Q: What does PBEsol give for Ti7O3 in P63?
A: The bulk elastic modulus is 184 GPa.

Task: estimate the r²SCAN result for Cu1 S2 Ta1 in P-3m1, No. 164.
Answer: calculated electronic band gap 0.0 eV

Task: estimate the r²SCAN result for Be1 Re1 Ta1 in Cmcm, No. 63.
Answer: shear modulus G 112 GPa and Young's modulus E 293 GPa

Q: What does a search for hops corrected in HSE06 (with a learned potential, which alone relaxed some or all structures) give for Ca2VSbO6 in Cmc21 (ion: O, by: vacancy, directions: 1) (remark: here with no correction for the supercell's size)?
A: The HSE06 migration energy for vacancy-mediated O diffusion along the most favorable pathway is 0.33 eV.